At the ωB97M-V/SMD//B3LYP-D4 level, the fourth intermediate in the aqueous cleavage of the Ge-N bond of GeF3-NHGe(OH)3 (a cluster model of the oxidised surface of a nitride of Ge) by HCl (3 further explicit waters, etchant at 1 mol/L, its parts already together, associative path; at this point: adduct) shows a Ge-N WBO (bond to leaving group) of 0.43, a partial charge on the central Ge from IAO population analysis of 1.65 e and a leaving N atom charge (IAO) of -0.88 e. According to ωB97M-V/SMD//B3LYP-D4, the first transition state in the aqueous cleavage of the Ge-N bond of GeF3-NHGe(OH)3 (a cluster model of the oxidised surface of a nitride of Ge) by HF with H3O⁺ (3 further explicit waters, etchant at 1 mol/L, its parts already together, associative path; at this point: Ge-O forms) has a Ge-N WBO (bond to leaving group) of 0.91, a partial charge on the central Ge from IAO population analysis of 1.93 e and a leaving N atom charge (IAO) of -1.08 e. According to ωB97M-V/SMD//B3LYP-D4, the first intermediate in the aqueous cleavage of the Ge-N bond of GeF3-NH2 (a cluster model of the oxidised surface of a nitride of Ge) by water (3 further explicit waters, in pure water, associative path; at this point: adduct) has a Ge-N WBO (bond to leaving group) of 0.85, a partial charge on the central Ge from IAO population analysis of 1.84 e, a leaving N atom charge (IAO) of -0.95 e and a Wiberg bond index of the newly formed Ge–O bond of 0.45.